## AlPO4 (I-4)
vdW-DF-C09 results
remark: doubtful: it relaxed to a cell whose proportions differ from the given one's by over 8%
formation energy: -2.58 eV/atom
measured: AlPO4 (phase not stated): formation enthalpy = -1733.8 kJ/mol (single crystal, 298 K)

## trigonal WSiC₂ (P3m1)
RPBE results
remark: doubtful: it includes the strain energy of another functional's geometry
formation energy: 0.29 eV/atom

## trigonal Al₃P₂N (P3m1)
GGA-PBEsol results
formation energy: -0.59 eV/atom

## AuAg2Cd (P-3m1)
PBEsol+D3(BJ) results
formation energy: -0.05 eV/atom